Calculated properties

[r2SCAN + SOC] Pb3SnTe4 (P4/mmm), p-type carriers (remark: The undoped crystal's own electrons and holes change the coefficient by 10 μV/K or more up to 10¹⁹ per cm³ at 300 K, up to 10¹⁹ at 600 K and up to 10²⁰ at 900 K, and the second set's often at heavier doping and lower temperature too. Those values, of which some even have their sign reversed, hang on the gap, and on giving electrons and holes the same relaxation time. r2SCAN usually makes a gap too narrow. HSE06 gives these bands a gap of 0.06 eV): thermoelectric power (TEP) at 900 K with doping of 1e+18 per cubic centimetre = -7 μV/K, thermoelectric power (TEP) at 900 K with doping of 1e+19 per cubic centimetre = 26 μV/K, thermoelectric power (TEP) at 900 K with doping of 1e+20 per cubic centimetre = 184 μV/K, thermoelectric power (TEP) at 900 K with doping of 1e+21 per cubic centimetre = 104 μV/K